transition-state theory on r2SCAN+rVV10 gives RuO4 adsorbed on a full inhibitor layer of 3-hexyne (bound by hexyne → C6H9* + ½ H2; 2.7 per nm²), less one molecule per cell, on bare Cu(111) (1.48 nm² cell) (remark: not checked against measurements; with estimated vibrations) a Arrhenius activation energy of molecular desorption (250 °C) of 3.47 eV, a log10 of the prefactor of molecular desorption in s⁻¹ (250 °C) of 17.0, a log10 of the rate constant of molecular desorption in s⁻¹ (150 °C) of -24.4, a log10 of the rate constant of molecular desorption in s⁻¹ (250 °C) of -16.4 and a log10 of the rate constant of molecular desorption in s⁻¹ (350 °C) of -11.1.

transition-state theory on r2SCAN+rVV10 predicts that bis(cyclopentadienyl)dimethylhafnium adsorbed on a full inhibitor layer of butanal (bound by butanal → C4H7O* + ½ H2; 4.0 per nm²), less one molecule per cell, on clean W(110) surface (surface cell area 1.48 nm²) (remark: not checked against measurements; with estimated vibrations) has a Arrhenius activation energy of molecular desorption (250 °C) of 0.83 eV, a log10 of the prefactor of molecular desorption in s⁻¹ (250 °C) of 17.8, a log10 of the rate constant of molecular desorption in s⁻¹ (150 °C) of 7.9, a log10 of the rate constant of molecular desorption in s⁻¹ (250 °C) of 9.8 and a log10 of the rate constant of molecular desorption in s⁻¹ (350 °C) of 11.1.